unsupported (110) nanosheet comprising 4 cationic layers of t-ZrO2 (P42/nmc), indices for (a, b, c) = (3.6, 3.6, 5.2) Å, 2 H2O(ads) per 26 Å² on each side by r2SCAN+rVV10 (remark: not checked against measurements; sensitive to the arrangement of H; the k-mesh can miss a band edge) → mean electron affinity χ of the two faces, referenced to the bulk conduction band minimum 1.40 eV
a free-standing (001) film of 8 cation layers cut from monoclinic (P21/c) HfO2, with 2 × (O replaced by 2 F) on each face per 26 Å² cell by r2SCAN+rVV10 (remark: not checked against measurements; the k-mesh can miss a band edge) → mean electron affinity χ of the two faces, referenced to the bulk conduction band minimum 4.93 eV
free-standing (011) slab of monoclinic (P21/c) Hf0.5Zr0.5O2 with 8 cation layers, Hf planes alternating with Zr planes, H2O coverage: 5 per 38 Å² cell on each face by one-shot HSE06 on r2SCAN+rVV10 orbitals and geometries (remark: not checked against measurements; some molecules are loosely bound and turn easily; sensitive to the arrangement of H; the k-mesh can miss a band edge) → mean electron affinity χ of the two faces, referenced to the bulk conduction band minimum 1.10 eV
a free-standing (100) film of 6 cation layers cut from rutile (P42/mnm) TiO2, 2×2 cell, with 1 NH3 taken up on each face per 54 Å² cell by one-shot HSE06 on r2SCAN+rVV10 orbitals and geometries (remark: not checked against measurements; sensitive to the arrangement of H; one-shot gaps come out too wide in this compound; the k-mesh can miss a band edge) → EA (average of both surfaces) 3.21 eV, calculated VBM–CBM gap (counting any surface states) 4.2 eV
substrate-free film with 6 layers of cations cut parallel to (001) from a theta-phase Al2O3 crystal (C2/m), indexed on a 11.8 × 2.9 × 5.6 Å cell, 2×1 cell, with 2 × (O replaced by NH) on each face per 34 Å² cell by one-shot HSE06 on r2SCAN+rVV10 orbitals and geometries (remark: not checked against measurements; sensitive to the arrangement of H; the k-mesh can miss a band edge) → mean electron affinity χ of the two faces, referenced to the bulk conduction band minimum 1.16 eV